Computed values

With r2SCAN+rVV10, we obtain for the reaction Si-N + HBr → Si-Br + H-N of one molecule with one Si-N bond in amorphous SiOCN with 11 at.% H (Si₄₀O₄₀N₁₈C₁₀H₁₄ model) (at one 1.78 Å bond picked as typical, with the attacked Si bonded to 1 O, 2 N and 1 C, and the leaving N to 3 Si at angles of 109° and 126° to the bond, at the transition state) (remark: the glass is a bond-switching model; the attacked bond doesn't fully break) an imaginary wavenumber with the rest of the glass held still of 1156 cm-1, a distance from the attacked Si to the leaving N of 1.87 Å, a distance from the attacked Si to the molecule's Br of 2.95 Å, a distance from the molecule's Br to the transferred H of 1.84 Å and a distance from the leaving N to the transferred H of 1.33 Å.

With r2SCAN+rVV10, we obtain for the reaction Si-CH3 + H2S → Si-SH + CH4 of one molecule with one Si-CH3 bond in methylated silica glass (SiCOH) with equal numbers of methyl groups and Si atoms (simulation cell Si₂₂C₂₂O₃₃H₆₆) (at one 1.84 Å bond picked as typical, with the attacked Si bonded to O at 1.62, O at 1.63, O at 1.63 and C at 1.84 Å, and the leaving C to 3 H and 1 Si at angles of 111°, 111° and 111° to the bond, at the transition state) (remark: the glass is a bond-switching model) an imaginary wavenumber with the rest of the glass held still of 588 cm-1, a distance from the attacked Si to the leaving C of 2.17 Å, a distance from the attacked Si to the molecule's S of 2.61 Å, a distance from the molecule's S to the transferred H of 1.84 Å and a distance from the leaving C to the transferred H of 1.26 Å.